Calculated properties

formula & space group & functional & permittivity at 633 nm (ε1) & permittivity at 633 nm (ε2) \\
\hline
orthorhombic La2Pd3Ga5 & Ibam & r²SCAN & -3.1 & 14 \\
rhombohedral MgPd2Zn2Ga2 & R-3m & r²SCAN & -6.3 & 21 \\
hexagonal Li2ZnSi & P63/mmc & r²SCAN & 15 & 4.8 \\
orthorhombic Zr2Pt & Pnma & r²SCAN & 2.8 & 20 \\